Simulation summary

## TaNb3S8 (C2/m)
rVV10 results
near-Fermi-level density of states (DOS, window half-width ≈ 0.4 eV): 0.542 states/eV per atom
isotropic shear modulus μ (Hill approximation): 30.04 GPa
Young's modulus (Voigt–Reuss–Hill average): 74.40 GPa
Voigt-Reuss-Hill Poisson ratio ν$_{VRH}$: 0.238

## Hf2CuGa (Amm2)
PET-OMat-S (machine-learned potential) results
mean atomic volume: 18 Å³ per atom

## weberite-type TaLa$_3$O$_7$, -1% strain applied along the [010] axis
r2SCAN+SOC results
energy difference ΔE with respect to the unstrained lattice: 0.673 meV per atom
stress along the uniaxial loading direction (positive for tension): -1.449 GPa

## tetragonal Pt$_4$V (No. 87)
AM05 results
near-Fermi-level density of states (DOS, window half-width ≈ 0.2 eV): 1.251 states/eV per atom

## rhombohedral HfY$_2$MgO$_6$ (No. 148)
HSE06 hybrid DFT results
formation enthalpy: -3.5 eV atom⁻¹

## orthorhombic ordered Ba$_{0.5}$Sr$_{0.5}$Sn$_{0.5}$Ge$_{0.5}$ (No. 38)
HSE06 hybrid DFT results
bulk elastic modulus: 34 GPa

## rhombohedral VSc$_3$O$_6$ (No. 146)
BLYP results
total magnetic moment per atom: 0.2 μB per atom

## cubic PdNiMg$_2$ (No. 225)
vdW-DF-C09 results
mean atomic volume: 15 Å³ per atom

## hexagonal ordered Mo$_{0.4}$W$_{0.6}$N (No. 187)
PET-MAD-S 1.6 (machine-learned potential) results
remark: without LO-TO splitting
top zone-centre optical mode: 496 cm-1

## cubic NiMo$_3$ (No. 223)
DFT (PBEsol) results
near-Fermi-level density of states (DOS, window half-width ≈ 0.4 eV): 1.072 states/eV per atom
isotropic shear modulus μ (Hill approximation): 115.9 GPa
Young's modulus (Voigt–Reuss–Hill average): 304.3 GPa
C$_{11}$: 511.6 GPa
C$_{12}$: 150.1 GPa
C$_{44}$: 85.42 GPa

## NbNiSi (I4/mmm), on the lattice of ZrNiSi
HSE06 hybrid DFT results
calculated VBM–CBM gap: 0.0 eV

## monoclinic PbThCs$_2$SeS$_3$ (No. 6)
r2SCAN+SOC results
calculated VBM–CBM gap: 2.1 eV